Computed values

- osmium in P63/mmc, free-standing 1.51 nm thick (0001) film, thickness of 7 atomic planes: r2SCAN meta-GGA (remark: not checked against measurements) excess energy over the bulk crystal (0 K) 0.370 eV/atom, excess energy per nominal surface area (0 K) 3.19 J/m²
- tantalum(III) nitride in P-6m2, free-standing 1.07 nm diameter [0001] nanowire, 24 atoms/cell, cell formula Ta12N12: r2SCAN meta-GGA (remark: not checked against measurements; magnetic here, unlike the bulk, perhaps spuriously) excess energy over the bulk crystal (0 K) 0.707 eV/atom, excess energy per nominal surface area (0 K) 2.81 J/m²
- Pd2Si in P-62m, free-standing 0.56 nm diameter [0001] nanowire, 6 atoms per repeat, as Pd4Si2: PBEsol on rescaled r²SCAN geometries (remark: not checked against measurements; partly reconstructed from the ideal cut) excess energy over the bulk crystal (0 K) 1.181 eV/atom, excess energy per nominal surface area (0 K) 1.88 J/m²
- rhodium monosilicide in Pnma, free-standing 0.43 nm diameter [100] nanowire, 6 atoms/cell, cell formula Rh3Si3: RPBE on rescaled r²SCAN geometries (remark: not checked against measurements; partly reconstructed from the ideal cut) excess energy over the bulk crystal (0 K) 1.312 eV/atom, excess energy per nominal surface area (0 K) 1.63 J/m²
- Nb in Im-3m, free-standing 2.35 nm thick (110) film, 10 atomic layers: r2SCAN meta-GGA (remark: not checked against measurements) excess energy over the bulk crystal (0 K) 0.214 eV/atom, excess energy per nominal surface area (0 K) 2.20 J/m²
- wolfram in Im-3m, free-standing 1.11 nm thick (100) film, thickness of 7 atomic planes: RPBE on rescaled r²SCAN geometries (remark: not checked against measurements; the relaxation wasn't fully converged) excess energy over the bulk crystal (0 K) 0.698 eV/atom, excess energy per nominal surface area (0 K) 3.83 J/m²
- copper in Fm-3m, free-standing 1.15 nm diameter [110] nanowire, 23-atom repeat unit: RPBE on rescaled r²SCAN geometries (remark: not checked against measurements) excess energy over the bulk crystal (0 K) 0.324 eV/atom, excess energy per nominal surface area (0 K) 1.24 J/m²
- RhAl in Pm-3m, free-standing 1.55 nm diameter [111] nanowire, 74 atoms per repeat, as Al37Rh37: r2SCAN meta-GGA (remark: not checked against measurements) excess energy over the bulk crystal (0 K) 0.482 eV/atom, excess energy per nominal surface area (0 K) 2.27 J/m²
- Au in Fm-3m, free-standing 1.43 nm thick (111) film, 6 atomic layers: RPBE on rescaled r²SCAN geometries (remark: not checked against measurements) excess energy over the bulk crystal (0 K) 0.083 eV/atom, excess energy per nominal surface area (0 K) 0.52 J/m²
- TaP in I41md, free-standing 0.6 nm diameter [100] nanowire, 6 atoms per repeat, as Ta3P3: PBEsol on rescaled r²SCAN geometries (remark: not checked against measurements) excess energy over the bulk crystal (0 K) 1.331 eV/atom, excess energy per nominal surface area (0 K) 2.06 J/m²
- titanium(III) nitride in Fm-3m, free-standing 4.02 nm thick (100) film, thickness of 19 atomic planes: RPBE on rescaled r²SCAN geometries (remark: not checked against measurements) excess energy over the bulk crystal (0 K) 0.030 eV/atom, excess energy per nominal surface area (0 K) 1.02 J/m²
- Al1 Pt1 in P213, free-standing 2.93 nm thick (100) film, 24-atomic-layer slab, Al/Pt termination on both sides, each cut 0.92 Å above the adjacent Al/Pt layer: r2SCAN meta-GGA (remark: not checked against measurements) excess energy over the bulk crystal (0 K) 0.095 eV/atom, excess energy per nominal surface area (0 K) 1.53 J/m²
- elemental rhodium in Fm-3m, free-standing 0.88 nm thick (111) film, thickness of 4 atomic planes: r2SCAN meta-GGA (remark: not checked against measurements) excess energy over the bulk crystal (0 K) 0.438 eV/atom, excess energy per nominal surface area (0 K) 2.24 J/m²
- moly disilicide in I4/mmm, free-standing 1.02 nm diameter [001] nanowire, 48 atoms/cell, cell formula Mo16Si32: PBEsol on rescaled r²SCAN geometries (remark: not checked against measurements) excess energy over the bulk crystal (0 K) 0.827 eV/atom, excess energy per nominal surface area (0 K) 2.55 J/m²
- elemental ruthenium in P63/mmc, free-standing 1.41 nm thick (10-10) film, 12 atomic layers, Ru termination top and bottom, bulk-truncated d12 = 0.78 Å: PBEsol on rescaled r²SCAN geometries (remark: not checked against measurements) excess energy over the bulk crystal (0 K) 0.409 eV/atom, excess energy per nominal surface area (0 K) 3.44 J/m²
- aluminium in Fm-3m, free-standing 1.51 nm diameter [100] nanowire, 45-atom repeat unit: r2SCAN meta-GGA (remark: not checked against measurements) excess energy over the bulk crystal (0 K) 0.311 eV/atom, excess energy per nominal surface area (0 K) 1.19 J/m²